Sr2ZrPbO6 in P4/mmm, no. 123 was studied in PBE, where its formation energy equals -2.4 eV atom⁻¹.

cubic perovskite CsSnF3 was studied in SevenNet-l3i5 (machine-learned potential), where its formation energy equals -2.5 eV atom⁻¹.

Within PBE, AlB3N4 in Imm2, no. 44 (remark: doubtful: it includes the strain energy of another functional's geometry) is found to have a formation energy of -1.0 eV atom⁻¹.

PbCaNb2O6 in P4/mmm was studied in PBEsol, where its formation energy equals -2.4 eV atom⁻¹.

Within SCAN, Ba2ZrSnSe6 in P4/mmm, no. 123 (remark: doubtful: it includes the strain energy of another functional's geometry) is found to have a formation energy of -1.4 eV atom⁻¹.

YCrAsS in P4/nmm, no. 129 was studied in PBEsol, where its formation energy equals -0.9 eV atom⁻¹.

Ru6GeSn in R-3m, no. 166 was studied in LAK (remark: doubtful: it includes the strain energy of another functional's geometry), where its formation energy equals 0.1 eV atom⁻¹.

SiTiN in Pmn2_1, no. 31 was studied in PET-OMat-S (machine-learned potential), where its formation energy equals -0.5 eV atom⁻¹.

K2PbF4 in I4/mmm, no. 139 was studied in SCAN (remark: doubtful: it includes the strain energy of another functional's geometry), where its formation energy equals -2.7 eV atom⁻¹.

Ta2NbN3 in P-6, no. 174 was studied in PBEsol, where its formation energy equals -1.4 eV atom⁻¹.

Si2SnGeO8 in Cmm2, no. 35 was studied in TPSS (remark: doubtful: it includes the strain energy of another functional's geometry), where its formation energy equals -2.2 eV atom⁻¹.

Ba2TiSnSe6 in P4/mmm was studied in SevenNet-l3i5 (machine-learned potential), where its formation energy equals -1.1 eV atom⁻¹.

Sc2ZrAs2S2 in Pmmm, no. 47 was studied in PBE (remark: doubtful: it includes the strain energy of another functional's geometry), where its formation energy equals -1.3 eV atom⁻¹.

Within PBE, InGa3As4 in Amm2, no. 38 (remark: doubtful: it includes the strain energy of another functional's geometry) is found to have a formation energy of -0.3 eV atom⁻¹.

Within PET-OMat-S (machine-learned potential), Fe5Mn4Pt in P4/mmm, no. 123 is found to have a formation energy of 0.1 eV atom⁻¹.

Within PBEsol, Pb5C4Ge in R3m, no. 160 is found to have a formation energy of 1.3 eV atom⁻¹.

Li2VFeGa in Cmce, no. 64 was studied in PBE, where its formation energy equals 0.2 eV atom⁻¹.

Within LDA, NbWS4 in P-6m2, no. 187 is found to have a formation energy of -1.2 eV atom⁻¹.

Pb2ZrTiO6 in P4/mbm, no. 127 was studied in SevenNet-0+D3(BJ) (machine-learned potential), where its formation energy equals -2.4 eV atom⁻¹.

Ta4Pb4C5Ge3 in P3m1, no. 156 was studied in rev-vdW-DF2, where its formation energy equals 0.8 eV atom⁻¹.

Within LDA, Cs2Zn3N2Se in P6/mmm, no. 191 is found to have a formation energy of -0.3 eV atom⁻¹.

LaRhSn3 in I4mm, no. 107 was studied in PET-OMat-S (machine-learned potential), where its formation energy equals -0.7 eV atom⁻¹.

Within PBE, Sr2MgWO6 in P4/mbm, no. 127 (remark: doubtful) is found to have a formation energy of -2.6 eV atom⁻¹.

Within rev-vdW-DF2, ScGeBi3S7 in P3m1, no. 156 is found to have a formation energy of -0.8 eV atom⁻¹.